Simulation summary

Task: estimate the RPBE result for Ti at the Σ5 (210)[001] symmetric tilt grain boundary in bcc Mo (one solute atom per 0.89 nm²) (remark: the same calculation in r2SCAN missed its lab check).
Answer: energy change on moving the solute from a substitutional site in bulk Mo to the most stable segregation site 0.05 eV